{"compound": "IrSF", "space_group": "P3m1, No. 156", "system": "under 6 GPa pressure", "method": "SCAN", "theoretical E_gap [eV]": 1.40}
{"compound": "ordered Mg₀.₅Hg₀.₅S", "space_group": "Pmc2₁, No. 26", "method": "HSE06 hybrid DFT", "theoretical E_gap [eV]": 2.20}
{"compound": "TiSTe", "space_group": "P3̄m1, No. 164", "system": "ε_biax = -4.5% in the (0001) plane, all other strains zero", "method": "TM", "theoretical E_gap [eV]": 0.00}
{"compound": "RuAl₇", "space_group": "Cmmm, No. 65", "method": "HISS", "theoretical E_gap [eV]": 0.00}